According to PBEsol, a (110) thin film of Ga1 O1 Sc3 (~13 Å thick, indexed on the ordered crystal's axes, outermost Sc replaced by Y) has a DOS near E_F (about ±0.2 eV) of 0.815 states/eV per atom.